DFT results

We ran CHGNet 0.3.0 (machine-learned potential) on WAl7Co8 in Fd-3m, #227 (far configuration) and found that its pair interaction energy (negative = attractive) is -0.009 eV.